Ir3Zn7 intermetallic in C2/m; r2SCAN; energy of formation -0.25 eV per atom
MgZr2Ta in Cmmm; r2SCAN; energy of formation 0.08 eV per atom
samarium oxybromide in P4/nmm; r2SCAN+rVV10; hydrostatic bulk modulus 20.2 GPa
Pd4PtAu3 intermetallic in I4/mmm; r2SCAN; absorption of a small sphere in water (400 to 700 nm) 18 μm²/μm³; absorption of a small sphere in water (700 to 1350 nm) 3.9 μm²/μm³